Computed values

We ran r²SCAN on a neutral vacancy on the Mg sublattice (4-fold site) in Mg3CdSn2O8 (C2/m) (28-site supercell) (remark: doubtful) and found that its total spin magnetic moment of the cell is 0.272 Bohr magnetons and its highest spin magnetic moment among all atomic sites is 0.359 Bohr magnetons. When TiW5Al2 (P-4m2) is calculated with optB88-vdW, the density of states within about 0.4 eV of the Fermi energy is 0.573 states/eV per atom. We ran r²SCAN on Ni6SnSe2 (I4mm) and found that its density of states within about 0.2 eV of the Fermi energy is 0.620 states/eV per atom. We ran SevenNet-0 (machine-learned potential) on Ti4RhAg (P4/mmm) and found that its lowest zone-center optical phonon frequency (negative if imaginary) is 64.94 1/cm. When a (1 1 0) slab of Ti4Ru5Sn (P4/mmm) (6.5 Å slab) is calculated with GGA-PBEsol, the surface energy γ is 2.43 J/m2. When a (1 0 0) slab of SnGeSSe (Pmmn) (9.9 Å slab) is calculated with SG4 (remark: doubtful: it includes the strain energy of another functional's geometry), the surface energy γ is 0.46 J/m2. When Y3BiC6N12 (R3) is calculated with r²SCAN (remark: doubtful), the effective mass of electrons is 2.48 m0. When FePtCu2 (P4mm) is calculated with EAM (force field), the G_VRH is 42.44 GPa, the Hill-averaged Young's modulus is 114.9 GPa, the elastic tensor component C11 is 197.6 GPa, the elastic tensor component C12 is 80.90 GPa, the elastic tensor component C13 is 122.1 GPa and the elastic tensor component C33 is 137.4 GPa. When Nb3W4 (R3) is calculated with r²SCAN+D3(BJ), the density of states within about 0.4 eV of the Fermi energy is 0.576 states/eV per atom. When a (0 1 0) slab of In2TeMoO8 (Cmmm) (10.4 Å slab) is calculated with r²SCAN, the electron affinity χ is 5.35 eV. We ran HISS on the (110) surface of Hf5VRu4 (P4/mmm) (6.8 Å film) and found that its density of states within about 0.2 eV of the Fermi energy is 0.382 states/eV per atom, its spin polarization around the Fermi energy is -34.80 % and its highest spin magnetic moment among all atomic sites is 2.849 Bohr magnetons. We ran GGA-PBEsol on the (100) surface of AcHO2 (P21) (12.7 Å film) and found that its electron affinity χ is 1.34 eV.